elpasolite ScNaK2F6 by r²SCAN (remark: has imaginary modes; without LO-TO splitting) → highest phonon wavenumber at q = 0 (without LO–TO splitting) 540 cm-1
Bi3AsSe3 (space group P21/m) by r2SCAN+rVV10 (remark: without LO-TO splitting) → highest phonon wavenumber at q = 0 (without LO–TO splitting) 180 cm-1
PdYTeO6 (space group #163) by r²SCAN (remark: without LO-TO splitting) → highest phonon wavenumber at q = 0 (without LO–TO splitting) 707 cm-1
Bi2PdO4 (space group P4/ncc) by r²SCAN (remark: without LO-TO splitting) → highest phonon wavenumber at q = 0 (without LO–TO splitting) 584 cm-1
Zn2PO4F (space group #15) by r²SCAN (remark: has imaginary modes; without LO-TO splitting) → highest phonon wavenumber at q = 0 (without LO–TO splitting) 1136 cm-1
SnMnCa (space group #129) by r²SCAN (remark: without LO-TO splitting) → highest phonon wavenumber at q = 0 (without LO–TO splitting) 206 cm-1
Re2ZnSr4O12 (space group #166) by r²SCAN (remark: has imaginary modes; without LO-TO splitting) → highest phonon wavenumber at q = 0 (without LO–TO splitting) 867 cm-1
KNO3-III by r²SCAN (remark: without LO-TO splitting) → highest phonon wavenumber at q = 0 (without LO–TO splitting) 1373 cm-1
Cr2Se3 (space group #163) by r²SCAN (remark: without LO-TO splitting) → highest phonon wavenumber at q = 0 (without LO–TO splitting) 287 cm-1
GaScZnO4 (space group #74) by r²SCAN (remark: without LO-TO splitting) → highest phonon wavenumber at q = 0 (without LO–TO splitting) 671 cm-1
Sn2BaO3 (space group #5) by r²SCAN (remark: without LO-TO splitting) → highest phonon wavenumber at q = 0 (without LO–TO splitting) 633 cm-1
Cd2CaAs2 (space group #164) by r²SCAN (remark: without LO-TO splitting) → highest phonon wavenumber at q = 0 (without LO–TO splitting) 188 cm-1